Calculated properties

NaSeCN (space group Pnma, No. 62) by PBE → heat of formation -0.2 eV/atom
NbI (space group P63/m) by r2SCAN+rVV10 → heat of formation -0.4 eV/atom
Li₂BeH₄ (lithium beryllium hydride) (space group Fd3̄m, No. 227) by PBE → heat of formation -0.2 eV/atom
GdLuO3 (space group Pnma) by r2SCAN → heat of formation -3.7 eV/atom
SrP₂O₆ (space group Fdd2, No. 43) by HSE06 → heat of formation -2.6 eV/atom; vs experiment: SrP2O6 (phase not stated): formation enthalpy -587.5 kcal/mol (derived from vapour pressure data, Knudsen effusion)
Tl₂SeO₃ (space group Cm, No. 8) by r2SCAN → heat of formation -0.9 eV/atom
intermetallic Hf₉Re₄Cu (space group P6₃/mmc, No. 194) by r2SCAN → heat of formation -0.3 eV/atom
K₂SeO₃ (space group P6₃, No. 173) by PBE → heat of formation -1.5 eV/atom; vs experiment: K2SeO3 (phase not stated): formation enthalpy -982 kJ/mol (298 K)